DFT results

Compound	Space group	Theory	Remark	Result
Ag3Al5	Cm	GGA-PBEsol	-	volume 16 Å³/atom
Mg4Hf3ZrCu3AgIn4	R3m	BEEF-vdW	doubtful: it includes the strain energy of another functional's geometry	energy of mixing from Mg4Hf4Cu3AgIn4 and Mg4Zr4Cu3AgIn4 in the P-43m structure -1 meV/atom